Calculated properties

Q: What does DFT (r2SCAN) give for an O atom (bonded to 4 In; 3.56 Å from the defect) at an O vacancy (charge +2; the missing O was bonded to 2 In and 1 Ga; nearest metals Ga at 2.0 Å, In at 2.0 Å, In at 2.5 Å, In at 3.4 Å and In at 3.4 Å) in amorphous indium-gallium oxide (2:1 In:Ga) (remark: such values missed their lab check; a learned potential made the glass)?
A: The C_Q (e²qQ/h) of ¹⁷O is -2.76 MHz and the η (EFG) is 0.86.

Task: estimate the HSE06 on r2SCAN geometries result for an O atom (bonded to 1 In and 3 Zn; 3.48 Å from the defect) at an O vacancy with one H 3.3 Å away (charge -1; as H on metal; the missing O was bonded to 3 In and 1 Zn; the metals nearest to the vacant site are In at 1.7 Å, In at 2.1 Å, In at 2.5 Å, In at 2.7 Å and Zn at 3.7 Å) in non-crystalline In–Ga–Zn oxide with [In]:[Ga]:[Zn] = 3:1:2 (remark: such values missed their lab check; a learned potential made the glass; it may ionize in a larger cell; metals trap two of the electrons, and in HSE06 such forms are almost never as stable as charge +1).
Answer: C_Q (e²qQ/h) of ¹⁷O 2.50 MHz

Q: What does DFT (r2SCAN) give for an O atom (bonded to 4 In; to 3 In without the defect; 3.02 Å from the defect) at an O vacancy with one H 3.2 Å away (charge -1; as H on metal; the missing O was bonded to 3 In and 1 Ga; the metals nearest to the vacant site are Ga at 1.7 Å, In at 1.8 Å, In at 2.5 Å, Ga at 3.6 Å and Ga at 3.7 Å) in amorphous indium-gallium oxide (1:1 In:Ga) (remark: such values missed their lab check; a learned potential made the glass; metals trap two of the electrons, and in HSE06 such forms are almost never as stable as charge +1)?
A: The C_Q (e²qQ/h) of ¹⁷O is -3.29 MHz and the η (EFG) is 0.49.

Q: What does r2SCAN with semicore states give for an O atom (bonded to 3 Ga at 1.88 to 1.91 Å) in amorphous gallium-zinc oxide (2:1 Ga:Zn) (defect-free, quenched sample 8) (remark: such values missed their lab check; a learned potential made the glass)?
A: The C_Q (e²qQ/h) of ¹⁷O is 5.32 MHz.

Q: What does HSE06 on r2SCAN geometries give for an O atom (bonded to 2 In and 1 Ga; 3.28 Å from the defect) at an O vacancy with one H 3.5 Å away (charge -1; as H on metal; the missing O was bonded to 3 In and 1 Zn; the metals nearest to the vacant site are In at 1.9 Å, In at 2.2 Å, In at 2.2 Å, In at 2.4 Å and Zn at 2.9 Å) in non-crystalline In–Ga–Zn oxide with [In]:[Ga]:[Zn] = 4:2:3 (remark: such values missed their lab check; a learned potential made the glass; it may ionize in a larger cell; metals trap two of the electrons, and in HSE06 such forms are almost never as stable as charge +1)?
A: The C_Q (e²qQ/h) of ¹⁷O is 5.42 MHz.

Q: What does LAK on r2SCAN geometries give for an O atom (bonded to 2 In and 2 Zn; 2.51 Å from the defect) at an O vacancy with one H 2.0 Å away (charge -1; as H on metal; the missing O was bonded to 1 In and 3 Zn; the metals nearest to the vacant site are In at 1.6 Å, Zn at 1.9 Å, Zn at 2.1 Å, Zn at 2.6 Å and Zn at 3.3 Å) in amorphous indium-zinc oxide (1:1 In:Zn) (remark: such values missed their lab check; a learned potential made the glass; it may ionize in a larger cell; metals trap two of the electrons, and in HSE06 such forms are almost never as stable as charge +1)?
A: The C_Q (e²qQ/h) of ¹⁷O is -3.09 MHz.

Q: What does LAK on r2SCAN geometries give for an O atom (bonded to 2 Ga; 3.60 Å from the defect) at an O vacancy (charge 0; the missing O was bonded to 1 In and 2 Ga; nearest metals In at 1.4 Å, Ga at 1.5 Å, Ga at 2.5 Å, In at 3.4 Å and Ga at 3.6 Å) in amorphous indium-gallium oxide (1:5 In:Ga) (remark: such values missed their lab check; a learned potential made the glass; the sign means little, as η is near 1)?
A: The C_Q (e²qQ/h) of ¹⁷O is -4.23 MHz.

Task: estimate the LAK on r2SCAN geometries result for an O atom (bonded to 3 Ga at 1.79 to 1.97 Å) in amorphous Ga2O3 (defect-free, quenched sample 8) (remark: such values missed their lab check; a learned potential made the glass).
Answer: C_Q (e²qQ/h) of ¹⁷O 2.84 MHz